compound	space group	system	theory	remark	result
pristine AlN (10-10) facet	-	C atom (bonded to 2 H, C and Ga; one of 2 alike) of intact adsorbed GaEt3, adsorbed at a surface density of 1.08 × 10¹⁴ per cm²	r2SCAN ΔSCF on r2SCAN+rVV10 geometries	its lab check passed, but had no case like this; at best metastable, as a reacted form is lower	EB(C 1s) (adsorbate-free surface E_vac = 0, calibrated to one experimental line) 288.84 eV
monoclinic HfO₂	P2₁/c	fluorine-indium pair (F_O–In_Hf), O site with 3 Hf ligands, mean bond length 2.08 Å, net spin moment 1 μB when the charge is -1 and 0 μB when it is -2	DFT-HSE06	one charge is never the lowest (negative U); it has rearranged away from the named sites	mass-weighted lattice relaxation ΔQ between the -1 and -2 charge states 13.03 amu^½ Å; ΔR_max between charge states -1 and -2 1.72 Å
GeS₂ with an amorphous structure	-	reaction S-S + H2O → S-OH + H-S of one molecule with one S-S bond, chosen typical bond 2.05 Å, attacked S 1×S + 1×Ge, leaving S 1×S + 1×Ge at 101° to the bond	transition-state theory on r2SCAN+rVV10	not checked against measurements; a learned potential made the glass; the highest of 2 saddles; no tunnelling or back reaction	log10 of the pre-exponential factor in s⁻¹ at 25 °C, including the zero-point contribution 14.1; common logarithm of the rate constant in s⁻¹ at T = 400 °C, given a molecule neighboring the bond -8.4; base-10 logarithm of the per-bond reaction rate in s⁻¹ under equilibrium with the gas phase (p = 1 bar, T = 400 °C) -12.4; log10 of the pre-exponential factor in s⁻¹ at 400 °C, including the zero-point contribution 12.9; common logarithm of the rate constant in s⁻¹ at T = 900 °C, given a molecule neighboring the bond 0.3; base-10 logarithm of the per-bond reaction rate in s⁻¹ under equilibrium with the gas phase (p = 1 bar, T = 900 °C) -4.4
3R-MoS₂	R3m	lithium substitutional on molybdenum (Li_Mo)	DD-RSH-CAM	-	most positive thermodynamically stable charge state 0.00 e
amorphous In-Ga-Zn oxide (In:Ga:Zn = 3:1:1)	-	In atom (bonded to 5 O; 3.51 Å from the defect) at an O vacancy holding one H (charge -1; as H on metal; the missing O was bonded to 2 In and 2 Zn; nearest metals Zn at 1.7 Å, In at 2.2 Å, Zn at 2.3 Å, In at 2.6 Å and Zn at 3.7 Å)	HSE06 on r2SCAN geometries	such values missed their lab check, which had only other elements; a learned potential made the glass; it may ionize in a larger cell; metals trap two of the electrons, and in HSE06 such forms are almost never as stable as charge +1	indium-115 quadrupolar coupling C_Q 229 MHz
hexagonal La₂O₃	-	copper substitutional on lanthanum (Cu_La), charge +2, spin 1, about C1 symmetry, nucleus: O with 5 La at 2.67 to 2.78 Å and 2 O at 2.95 to 2.98 Å, with the most spin, mean of 2 alike	DFT-HSE06	a lower, rearranged state exists	¹⁷O A-tensor eigenvalue of smallest magnitude 43.7 MHz; ¹⁷O HFC principal value Aii (second largest in magnitude) 44.0 MHz; ¹⁷O HFC principal value Aii (greatest in magnitude) -147 MHz; A_iso^core(¹⁷O) 54.7 MHz
shorted capacitor of polar (Pca21) Hf0.5Zr0.5O2 (001) on Ti-ended TiN(111) and under Au(111)	-	8 cation planes thick, ordered alloy, rock-salt TiN and fcc Au strained to fit the film, abrupt single-domain model, polarization counted from cubic fluorite, polarized toward the top interface	spin-polarized r2SCAN+rVV10 on geometries relaxed without spin	the same calculation in HSE06 missed its lab check; an electrode reconstructed	electron Schottky barrier height with polarization pointing away from the interface 1.31 eV; Φn (P pointing toward the interface) 3.48 eV; hole Schottky barrier height with polarization pointing away from the interface 3.40 eV; hole Schottky barrier height with polarization pointing toward the interface 1.23 eV
MgSe₈Zn₇	F-43m	lead substitutional on zinc (Pb_Zn), ordered compound, not a random alloy, Wyckoff site 4b, 4 × Se at d_avg = 2.47 Å	DD-RSH-CAM	-	nearest-neighbour distance dNN of Pb (neighbour: Se), charge +2 2.63 Å; Pb dopant offset from the lattice site at q = +2 0.04 Å; nearest-neighbour distance dNN of Pb (neighbour: Se), charge +1 2.75 Å; Pb dopant offset from the lattice site at q = +1 0.02 Å; nearest-neighbour distance dNN of Pb (neighbour: Se), charge 0 2.84 Å; Pb dopant offset from the lattice site at q = 0 0.15 Å
reaction Ti(N(CH3)2)3Cp(g) + 2 SiH4(g) → TiSi2(s) + C2H4(g) + 3 HCN(g) + 6 CH4(g)	-	-	rev-vdW-DF2	this method missed its lab check, putting depositions too far uphill	reaction energy without zero-point or thermal corrections 0.54 eV; free energy of reaction, ΔGr, at 200 °C and a partial pressure of 1 bar for each gas -4.41 eV; free energy of reaction, ΔGr, at 300 °C and a partial pressure of 1 bar for each gas -5.43 eV; free energy of reaction, ΔGr, at 400 °C and a partial pressure of 1 bar for each gas -6.43 eV
CO(ads) → C(ads) + O(ads) on HfN(100) with Hf/N termination	-	-	optB88-vdW//rev-vdW-DF2	not checked against measurements	surface reaction energy ΔE, each adsorbate in its own cell -0.25 eV
acid dissociation [Sc(C₂H₅O₇P₂)(H₂O)₄] ⇌ [Sc(C₂H₅O₇P₂)(OH)(H₂O)₃]⁻ + H⁺ in water	-	ligand, in any protonation state: 1-hydroxyethane-1,1-diphosphonate	r2SCAN-D4/SMD//B3LYP-D4 with no outer waters and a literature proton hydration energy	the same calculation in ωB97M-V/SMD missed its lab check; the method's mean absolute error on like measurements is 4.0 log units	acidity constant pK_a at 25 °C 4.2
aqueous reaction between the NH₂O⁻ anion and SiF₃-H that breaks the Si–H bond	-	3 additional explicit water molecules, 1 M etchant, associative mechanism	ωB97M-V/C-PCM//B3LYP-D4	this method missed its lab check	Gibbs energy of the fourth transition state relative to the separated reactants (Si-H breaks and H transfer, 25 °C) -38.7 kJ/mol; relative Gibbs energy of the post-reaction complex (25 °C, separated reactants as zero) -166.7 kJ mol⁻¹
transition state of the gas-phase oxidative addition Ir(Me-amd)(CO) + CH4 → IrH(Me-amd)(CH3)(CO)	-	singlet path, step 2 of 2; Me-amd: N,N'-dimethylacetamidinate	ωB97X-D3(BJ)	-	scissile C–H bond distance 1.40 Å; C–H Mayer BO (bond cleaved in the reaction) 0.44; r_Ir–C (bond formed during the reaction) 2.19 Å; Ir-C MBO (bond formed on reaction) 0.60; r_Ir–H (bond formed during the reaction) 1.61 Å; Ir-H MBO (bond formed on reaction) 0.62
AlMo₃	Pm-3n	vacancy-mediated migration of tin, on the Mo sublattice, in a pair with one Mo vacancy	PBEsol on r2SCAN geometries	not checked against measurements; an upper bound; activation energies built on it missed their lab check	Em along [010] 4.09 eV; upper limit on the migration energy for diffusion in all three dimensions 4.32 eV; highest transition-state energy among the impurity hops, referenced to the ground-state impurity–vacancy complex 2.57 eV
PtSSe (S-Pt-Se from the top) on SnS₂ in the AbC BcA stacking	-	stacking order: bottom → top, anions: uppercase, in-plane lattices: strained to match	HSE06-D3(BJ) on r2SCAN+rVV10 geometries	not checked against measurements	electrostatic potential jump from the vacuum below to the vacuum above -773.8 mV
hydroxylated α-cristobalite SiO₂(101) (single silanols, 4.9 OH/nm²)	-	band of the O-H stretch of OH bonded to Hf (the 3rd highest in wavenumber of 3 such; one mode per cell) at the reacting site before the step Hf-O-H* + SiH(NMe2)3 → Hf-O-SiH(NMe2)2* + HNMe2 (earlier: HfCl4 binds at O-H and loses Cl as HCl, then H2O replaces the grafted group's Cl with OH, releasing HCl (three times)), cell covering 1.6 square nanometres	rev-vdW-DF2	not checked against measurements	IR band intensity per simulation cell (electric field along the surface normal) 18 km/mol
(110) surface of tantalum carrying 0.8 Cl per nm² on the terrace	-	etch step *TaCl + *Cl → TaCl2(g) (the Ta is an adatom, and takes Cl from the terrace), simulation cell with a 1.23 nm² cross-section parallel to the surface	r2SCAN+rVV10	not checked against measurements; the open-shell product is less sure; the product is barely a minimum	desorption energy (E_des) of the gas-phase product 5.75 eV
a-In–Ga–Zn–O with cation ratio In:Ga:Zn = 5:1:6	-	O atom (bonded to 3 In; 3.16 Å from the defect) at interstitial H (charge -1; as a hydroxyl; nearest metals In at 2.6 Å, In at 2.6 Å, In at 2.6 Å, Ga at 2.7 Å and Zn at 2.9 Å)	DFT-r2SCAN	such values missed their lab check; a learned potential made the glass; it may ionize in a larger cell; metals trap two of the electrons, and in HSE06 such forms are almost never as stable as charge +1; includes a lasting rearrangement of the glass	C_Q(¹⁷O) 5.72 MHz; EFG asymmetry parameter η 0.51
Fe_6/RuAl(110) (clean surface)	-	lowest total energy among the structures sampled, no cluster-surface reaction	r2SCAN+rVV10	this method missed its lab check; the program warned about an electronic state; the slab's magnetism may be an artefact; its magnetic state differs between methods	energy per atom to break the cluster up completely into isolated adatoms on the surface 0.27 eV; detachment energy of one atom to an isolated adatom 0.55 eV; E_f/atom, referenced to the bulk metal 0.45 eV; Eb/n relative to isolated gas-phase atoms (positive = bound) 4.43 eV; E_frag (4 + 2 atoms, fragments adsorbed) 0.90 eV; E_frag (3 + 3 atoms, fragments adsorbed) 1.08 eV
Pt(111) with adsorbed CH₃CH₂O	-	-	optB88-vdW//rev-vdW-DF2	the same calculation in rev-vdW-DF2 missed its lab check	ΔEf (vs. CH₄(g), H₂O(g), H₂(g)) 1.84 eV
GaInO₄Zn	P2/m	lithium-magnesium pair (Li_Zn–Mg_Zn), Ga and Zn ordered in rows, charge +1, spin 1, about Cs symmetry, nucleus: Li with 4 O at 1.92 to 1.99 Å, part of the defect, 1.99 Å from the atom with the most spin	DD-PBE0 on HSE06 geometries	-	⁷Li Fermi contact coupling A_iso -3.33 MHz; dipolar HFCC A_dip of ⁷Li (A∥ = A_iso + 2A_dip) 1.26 MHz; nuclear quadrupole coupling constant of lithium-7 -0.16 MHz; spin-up minus spin-down electron count in the atom's Voronoi cell -0.009 electrons
RuO2	P42/mnm	interstitial F, another low site, F next to 1 Ru and 6 O, 1.47 Å from the nearest ideal O site	DFT-r2SCAN	run without spin, though r2SCAN would give the crystal moments; rough, from a coarse k-mesh	Ω_rel 2.0 Å3
rutile SnO2	P42/mnm	Mo on Sn's site, charge +1, spin 1/2, about D2h symmetry, nucleus: O with 3 Sn at 2.06 to 2.07 Å, 4.97 Å from the atom with the most spin, mean of 4 alike	DFT-HSE06	-	¹⁷O A-tensor eigenvalue of smallest magnitude -0.21 MHz; ¹⁷O HFC principal value Aii (second largest in magnitude) -0.26 MHz; ¹⁷O HFC principal value Aii (greatest in magnitude) -0.96 MHz; A_iso^core(¹⁷O) 0.10 MHz
reaction MoCp(CO)2(NO)* → MoCp(CO)(NO)* + CO* on Mo(110) precovered with 6.8 O per nm²	-	1.75 nm² of surface per periodic cell	r2SCAN+rVV10//rev-vdW-DF2	the same calculation in rev-vdW-DF2 missed its lab check on clean surfaces' barriers; the barrier may be too high, as the path starts above the reactants' lowest state	TS energy vs. gas-phase reactant -5.20 eV; transition-state energy relative to that on the clean surface, both referenced to the gas phase 1.03 eV